TASK run on O_i point defect near the interface of a-HfO2 on a-In2O3, inside the amorphous HfO2 film, 0.3 Å off interface 2, +2 state bonded to 1 hafnium and 2 oxygen, -2 state bonded to 3 hafnium (remark: one site in one model; the glass itself may hold the carrier; includes a wider rearrangement of the stack; its depth differs with its charge; the same calculation in HSE06 missed its lab check) finished: transition level above valence band of amorphous In2O3 (0/-2) = 1.05 eV